Computed values

| Formula | Symmetry | Case | Method | Density of states within about 0.4 eV of the Fermi level [states/eV per atom] |
|---|---|---|---|---|
| CoGe2Pt | P21/m, no. 11 | Fe_{Co} defect, 1 of 8 replaced | r2SCAN | 0.316 |
| TiTe3 | P21/m | - | r²SCAN+D3(BJ) | 0.335 |